{"compound": "SnSi4C3Ge2", "space_group": "R3m", "system": "(11-20) surface, 7.0 Å film", "method": "PBEsol", "remark": "doubtful: it includes the strain energy of another functional's geometry", "γ_surf [J/m^2]": 0.95}
{"compound": "InGa5Al2P6Sb2", "space_group": "Fmm2", "method": "SCAN", "hole conductivity effective mass (directional harmonic mean) [mₑ]": 0.199}